DFT results

C40 TiSi2 (P6222) (+0.5% uniaxial strain along [1-100]) was studied in revTPSS, where its computed E_gap equals 0.00 eV. As measured, unstrained TiSi2 (ε) has a band gap of 0 eV (metallic, no gap). Ru5Cr (Cmmm) was studied in DFT (PBEsol), where its formation energy per atom equals 0.11 eV per atom. Within r2SCAN meta-GGA, IrRu3 (P3m1) is found to have a DOS near EF (about ±0.4 eV) of 0.796 states/eV per atom. In5CdLa (P4/mmm) was studied in optB88-vdW, where its formation energy per atom equals -0.22 eV per atom. SnSiC4P8 (P-43m) was studied in TM, where its DOS near EF (about ±0.4 eV) equals 0.591 states/eV per atom. Hf4GaO8 (F-43m) was studied in HSE06 hybrid DFT, where its volume per atom equals 15.1 Å³ per atom. Within r2SCAN+D4, Al7PAs2Sb4 (R3m) (at 4 GPa) is found to have a volume per atom of 24.6 Å³ per atom. Hf7Si (I4/mmm) was studied in r2SCAN meta-GGA, where its DOS near EF (about ±0.2 eV) equals 1.077 states/eV per atom. Within HISS, BiSn2Pd8 (C2/m) is found to have a volume per atom of 16.8 Å³ per atom. Ga3Cu2NiZrSc2 (Imm2) was studied in HSE06 hybrid DFT (remark: doubtful: it includes the strain energy of another functional's geometry), where its formation energy per atom equals -0.59 eV per atom. Within HSE06 hybrid DFT, Ge10SiC (Cm) is found to have a volume per atom of 20.6 Å³ per atom. W2Ru2Cu3Ni (Cm) was studied in r2SCAN+rVV10 (remark: doubtful: it includes the strain energy of another functional's geometry), where its E − E(Fmmm ordering) equals -2.720 meV atom⁻¹.